At the DFT (PBEsol) level, TbRh3Sn2 [P-3m1] shows a bulk modulus K of 134 GPa.
At the r2SCAN+rVV10 level, SrPd2As2 [I4/mmm] shows a shear modulus G of 40 GPa and a Young's modulus of 104 GPa.
According to DFT (r2SCAN), Heusler Ni2VAl has a volume of 11.9 A^3/atom.
At the DFT (r2SCAN) level, CaTe2O5(100) [P21/c] shows an E_vac − E_VBM of 6.97 eV.
At the DFT (r2SCAN) level, HfZr [P-6m2] shows a density of 9.77 g/cm^3, an E_compound − E_competing phases of 31 meV atom⁻¹, an E_coh of 6.02 eV per atom and a DOS at the Fermi level of 0.68 per eV per atom.
At the r2SCAN+rVV10 level, SnSi2O6 [C2/c] shows a formation enthalpy of -2.63 eV per atom.
According to DFT (PBEsol), Mo6Co7 mu phase has a maximum local magnetic moment of 0.98 μB, a saturation magnetisation μ_0M_s of 0.13 T, a magnitude of the spin polarisation of the Fermi-level density of states of 8 % and a lowest energy among non-FM spin configurations, referenced to FM of 5 meV per magnetic atom.
According to DFT (r2SCAN), CuAu2AsO4 [P1] has a volume of 14.7 A^3/atom.
At the the study of adsorption in BEEF-vdW (on RPBE's structures) level, FeCoB2(102) [Pmc21] shows a BEEF-vdW ensemble uncertainty in the O adsorption energy of 0.21 eV.
According to hybrid DFT (HSE06), Na2ZnGeO4 [Pc] has a calculated direct band gap of 4.61 eV.
At the hybrid DFT (HSE06) level, (CH7N4)(C3H2O5N5) [P-1] shows a calculated direct band gap of 2.66 eV.
According to RPBE, GaGeSb(01-11) [P-3m1] has a DFT-RPBE adsorption energy Ead of molecularly adsorbed CO2 of -0.12 eV.
According to DFT (r2SCAN), kesterite Ag2ZnSnTe4 has a ΔE for the lowest-energy site swap of two unlike atoms of 0.34 eV.
At the DFT (r2SCAN) level, Ca7Sn16ReO32 [Cm] (remark: the magnetic order is undecided) shows a maximum local magnetic moment of 0.59 μB, a saturation magnetisation μ_0M_s of 0.01 T and a lowest energy among non-FM spin configurations, referenced to FM of 0.0 meV per magnetic atom.
According to an optimally tuned hybrid (PBE-based), keutschite (AgCu2AsS4) has a tuned fraction of short-range exact exchange of 24.8 % and a spread Ω of the Wannier function used in the optimal tuning of 0.78 Å².
According to DFT (r2SCAN), Ba7Sr8Pb(O2)16 [P1] has a formation enthalpy of -1.98 eV per atom.